Computed values

Calculations on a sheet of GeSSe with LDA (remark: doubtful) yield an ionization potential (IP) of 5.98 eV.
Calculations on a sheet of CdI2 with HSE06 yield an ionization potential (IP) of 7.07 eV.